With r²SCAN, we obtain for TiAlN2 (Cm) a mass per unit volume of 4.058 g/cm3, a nearest-neighbor distance averaged over all atoms of 1.930 Å, a lattice parameter along the a axis of 8.373 Å, a length of lattice vector b of 6.808 Å, a c of 7.212 Å and a ∠(a, c) of the conventional cell of 125.0 °.